Computed values

- BiTi6Zn (P-6m2, No. 187), Sb replacing Bi (Sb_Bi), 1 out of 6: r2SCAN substitution energy -1.27 eV
- PtAl4Ge (P4/mmm): HISS+SOC average DOS within approximately ±0.2 eV of the Fermi level 0.161 states/eV per atom
- InN7Sc4Y2 (C2/m, No. 12), neutral Sc vacancy (V_Sc) (site 1 of 2), supercell size: 42 atoms: LDA (remark: doubtful: the moment doesn't fit the electron count, so bands are partly filled on this k-mesh) total magnetization of the cell 0.870 μB, max. atomic spin moment m_s 0.121 μB
- LaO5SiY (Pc, No. 7), Sb replacing Si (Sb_Si) (site 1 of 2), 1 out of 4: HSE06 substitution energy 7.23 eV
- chalcopyrite AgAlSe2, vanadium replacing Ag, x_V = 10%: PBEsol total magnetization of the cell 3.926 μB, max. atomic spin moment m_s 2.776 μB
- GeNi4Si (Pmn2_1, No. 31), (100) slab, t_film = 7.5 Å: PBEsol average DOS within approximately ±0.2 eV of the Fermi level 0.667 states/eV per atom
- Cd4SeTe6Zn3 (R3m, No. 160), P replacing Te (P_Te) (site 3 of 6), 1 out of 18: HSE06 (remark: doubtful) calculated largest energy gap near the Fermi level 1.279 eV
- Al3Ni2Pt2Si5 (Fmm2, No. 42): HSE06 (remark: doubtful: it includes the strain energy of another functional's geometry) ΔE_f -0.65 eV/atom
- AsGa2In3Sb4 (Cm, No. 8): PBEsol Θ_D (elastic) 223.4 K
- AlAuCa (P4/nmm, No. 129), (100) slab, t_film = 19.3 Å: HSE06 calculated electronic band gap 0.00 eV
- Ba2LaRh (P4/nmm, No. 129), (100) slab, t_film = 8.2 Å: r2SCAN surface formation energy 0.57 J/m^2
- TaNb3W4 (Pmmm): HISS average DOS within approximately ±0.4 eV of the Fermi level 0.637 states/eV per atom
- Os2Th (Fd-3m, No. 227), Y replacing Th (Y_Th), x_Y = 25%: LDA+SOC average DOS within approximately ±0.4 eV of the Fermi level 0.974 states/eV per atom
- C2NbTa (P-1, No. 2), neutral C vacancy (V_C) (site 2 of 5), 32 atoms per supercell, pure elements as reference: PET-MAD-S 1.6 (machine-learned potential) defect formation energy 0.41 eV
- FeGeTa (P-62m, No. 189), (10-10) slab, t_film = 16.1 Å: r2SCAN (remark: doubtful) surface formation energy 1.68 J/m^2
- V2CoNi2Si4 (I4mm), (100) surface, 5.7 Å film: PBEsol electron work function 4.49 eV